Calculated properties

r²SCAN gives BaIrSn3 (I4mm) a bare Drude plasma energy of 3.52 eV, a minimum principal-axis bare plasma energy ħω_p,min of 3.21 eV, a lowest volume plasmon energy Ep of 12.58 eV, a solar-weighted absorptance of an optically thick sample of 43 %, a daylight transmission at 10 nm thickness of 28 % and a bandwidth of hyperbolic dispersion of 0.00 eV.